First-principles data

When Ti on the Co site at the CSL interface between Si-terminated CoSi2(111) and Ru(0001) (solute on the most open Co site, interfacial coverage 1 atom / 0.86 nm², surface cells matched 7:13, rotation 5.2°, Ru strained 2% and 2%) is calculated with r2SCAN meta-GGA (remark: not checked against measurements; an idealized interface, with no sites tried inside the Ru), the segregation energy from its most stable form, off the lattice sites beside an empty Co site, in bulk CoSi2 (negative if bound) is -1.08 eV.